Calculated properties

H-terminated Ge(001)-(2×1), reaction SnH4(g) + H* → SnH3* + H2(g) (exchange with a surface group; the two bonds swap partners) at a surface Sn atom next to Ge, periodic surface cell, 2.56 nm² | r2SCAN+rVV10 | Sn–Sn distance for the bond formed in the reaction, in the product: 2.79 Å